Computed values

When a N–F defect pair (N_C–F_i) in 4H-CSi (4H polytype, charge +1, spin 1/2, on the quasi-cubic site of C, about Cs symmetry, nucleus: Si with 4 C at 1.87 to 1.91 Å, 2.44 Å from the atom with the most spin) is calculated with PBEsol on HSE06 geometries (remark: this charge is never the stable one), the net spin on the atom (in its Voronoi cell) is 0.003 electrons.

When B on Si's site next to interstitial C in diamond cubic Si (space group Fd-3m) (charge 0, spin 1/2, about C2v symmetry, nucleus: Si with 4 Si at 2.34 to 2.36 Å, 4.55 Å from the atom with the most spin, mean of 4 alike) is calculated with r2SCAN on HSE06 geometries, the net spin on the atom (in its Voronoi cell) is 0.011 electrons.